First-principles data

We ran r²SCAN on a (110)-oriented surface of GeMg₂N₄Sn in Pmn2₁ (top layer GeN, then MgN, from the bulk band edges) and found that its ionization energy is 5.5 eV.

We ran r²SCAN+U on the (100) surface of CaCr2O4 in Pnma (ending in Ca over O, from the bulk band edges) and found that its ionization energy is 3.8 eV.